First-principles data

Crystal, Space group, Functional, Remark, Result
Cu1 O6 Sr2 Ta1, "I4/m, tetragonal", DFT-r2SCAN, -, average volume per atom 12.2 Å³ per atom
Mg2 Na6 P1 U1, "Pmmn, orthorhombic", DFT-r2SCAN, the magnetic order is undecided, maximum on-site magnetic moment 2.30 μB; magnetization 0.11 T; abs(P(E_F)) 14 %; energy gain of the FM state over the most stable alternative spin configuration 1 meV per magnetic atom
thortveitite-type Sc2Ge2O7, "C2/m, monoclinic", DFT-HSE06, -, magnetic moment 0.00 μ_B/atom
Li5 Sb1 Sn1 Zn1, "R3m, rhombohedral", r2SCAN+rVV10, -, ΔH_f -0.52 eV/atom